Simulation summary

crystal	space group	method	result
In2AlN3	Cmc2_1	r2SCAN meta-GGA	maximum electromechanical coupling coefficient k_t² 6.0 %; maximum longitudinal piezoelectric coefficient d33 7.35 pC/N; piezoelectric coefficient e33 along the direction of its maximum 1.38 C m⁻²; largest transverse piezoelectric stress coefficient e31,f of a film clamped in plane 1.08 C m⁻²; maximum longitudinal piezoelectric voltage coefficient 60.7 mV m/N; (e31,f²/ε)_max 10.2 GPa
Bi2CuFeO6	R3	r2SCAN+U, with HSE06's ε∞	maximum electromechanical coupling coefficient k_t² 21.6 %; maximum longitudinal piezoelectric voltage coefficient 66.6 mV m/N; (e31,f²/ε)_max 12.7 GPa; max. thickness-shear k² 21.5 %
rhombohedral BiFeO3	R3c	r2SCAN+U, with HSE06's ε∞	maximum electromechanical coupling coefficient k_t² 34.3 %; maximum longitudinal piezoelectric voltage coefficient 108.9 mV m/N; (e31,f²/ε)_max 44.7 GPa; max. thickness-shear k² 52.1 %
Mg3FeO4	C2/m	a symmetry test for piezoelectricity	maximum electromechanical coupling coefficient k_t² 0.0 %; maximum longitudinal piezoelectric coefficient d33 0.0 pC/N; abs(d33) 0.0 pC/N; piezoelectric coefficient e33 along the direction of its maximum 0.00 C m⁻²; largest transverse piezoelectric stress coefficient e31,f of a film clamped in plane 0.00 C m⁻²; maximum longitudinal piezoelectric voltage coefficient 0.0 mV m/N
ZnScGaO4	P2/m	a symmetry test for piezoelectricity	maximum electromechanical coupling coefficient k_t² 0.0 %; maximum longitudinal piezoelectric coefficient d33 0.0 pC/N; abs(d33) 0.0 pC/N; piezoelectric coefficient e33 along the direction of its maximum 0.00 C m⁻²; largest transverse piezoelectric stress coefficient e31,f of a film clamped in plane 0.00 C m⁻²; maximum longitudinal piezoelectric voltage coefficient 0.0 mV m/N
Mg3MnTe4	P-4m2	r2SCAN, with PBEsol+U's ε∞	maximum electromechanical coupling coefficient k_t² 0.3 %; maximum longitudinal piezoelectric voltage coefficient 43.4 mV m/N; (e31,f²/ε)_max 0.2 GPa; max. thickness-shear k² 0.8 %
Cu2ZnIn2S5	Cm	r2SCAN meta-GGA	maximum electromechanical coupling coefficient k_t² 0.6 %; maximum longitudinal piezoelectric coefficient d33 3.5 pC/N; piezoelectric coefficient e33 along the direction of its maximum 0.27 C m⁻²; largest transverse piezoelectric stress coefficient e31,f of a film clamped in plane 0.28 C m⁻²; maximum longitudinal piezoelectric voltage coefficient 33.9 mV m/N; (e31,f²/ε)_max 0.8 GPa
Zn3MnFe8O16	P-4m2	r2SCAN+U, with HSE06's ε∞	maximum electromechanical coupling coefficient k_t² 0.0 %; maximum longitudinal piezoelectric voltage coefficient 4.2 mV m/N; (e31,f²/ε)_max 0.1 GPa; max. thickness-shear k² 0.1 %
monoclinic Gd2Mo3O12	-	a symmetry test for piezoelectricity	maximum electromechanical coupling coefficient k_t² 0.0 %; maximum longitudinal piezoelectric coefficient d33 0.0 pC/N; abs(d33) 0.0 pC/N; piezoelectric coefficient e33 along the direction of its maximum 0.00 C m⁻²; largest transverse piezoelectric stress coefficient e31,f of a film clamped in plane 0.00 C m⁻²; maximum longitudinal piezoelectric voltage coefficient 0.0 mV m/N
LaCr3(BO3)4	R32	r2SCAN+U, with HSE06's ε∞	maximum electromechanical coupling coefficient k_t² 1.8 %; maximum longitudinal piezoelectric voltage coefficient 66.0 mV m/N; (e31,f²/ε)_max 19.0 GPa; max. thickness-shear k² 9.0 %
AgZn2InTe4	I-42m	r2SCAN+rVV10	maximum electromechanical coupling coefficient k_t² 0.0 %; maximum longitudinal piezoelectric coefficient d33 0.105 pC/N; piezoelectric coefficient e33 along the direction of its maximum 0.01 C m⁻²; largest transverse piezoelectric stress coefficient e31,f of a film clamped in plane 0.01 C m⁻²; maximum longitudinal piezoelectric voltage coefficient 1.1 mV m/N; (e31,f²/ε)_max 0.0 GPa
KNa2ErI6	C2	r2SCAN+rVV10	maximum electromechanical coupling coefficient k_t² 0.4 %; maximum longitudinal piezoelectric coefficient d33 3.5 pC/N; piezoelectric coefficient e33 along the direction of its maximum 0.08 C m⁻²; largest transverse piezoelectric stress coefficient e31,f of a film clamped in plane 0.08 C m⁻²; maximum longitudinal piezoelectric voltage coefficient 62.8 mV m/N; (e31,f²/ε)_max 0.1 GPa
Ba3Lu4O9	R3	r2SCAN meta-GGA	maximum electromechanical coupling coefficient k_t² 0.4 %; maximum longitudinal piezoelectric coefficient d33 2.4 pC/N; piezoelectric coefficient e33 along the direction of its maximum 0.58 C m⁻²; largest transverse piezoelectric stress coefficient e31,f of a film clamped in plane 0.41 C m⁻²; maximum longitudinal piezoelectric voltage coefficient 12.3 mV m/N; (e31,f²/ε)_max 1.0 GPa
BaLaGa3O7	Cmm2	r2SCAN meta-GGA	maximum electromechanical coupling coefficient k_t² 2.1 %; maximum longitudinal piezoelectric coefficient d33 7.1 pC/N; piezoelectric coefficient e33 along the direction of its maximum 0.56 C m⁻²; largest transverse piezoelectric stress coefficient e31,f of a film clamped in plane 0.55 C m⁻²; maximum longitudinal piezoelectric voltage coefficient 66.1 mV m/N; (e31,f²/ε)_max 2.7 GPa
CuZn2AlTe4	I-42m	r2SCAN meta-GGA	maximum electromechanical coupling coefficient k_t² 0.1 %; maximum longitudinal piezoelectric coefficient d33 1.1 pC/N; piezoelectric coefficient e33 along the direction of its maximum 0.07 C m⁻²; largest transverse piezoelectric stress coefficient e31,f of a film clamped in plane 0.07 C m⁻²; maximum longitudinal piezoelectric voltage coefficient 11.4 mV m/N; (e31,f²/ε)_max 0.0 GPa
Sc2GeO5	Amm2	r2SCAN meta-GGA	maximum electromechanical coupling coefficient k_t² 5.7 %; maximum longitudinal piezoelectric coefficient d33 12.5 pC/N; piezoelectric coefficient e33 along the direction of its maximum 2.02 C m⁻²; largest transverse piezoelectric stress coefficient e31,f of a film clamped in plane 2.72 C m⁻²; maximum longitudinal piezoelectric voltage coefficient 43.5 mV m/N; (e31,f²/ε)_max 25.0 GPa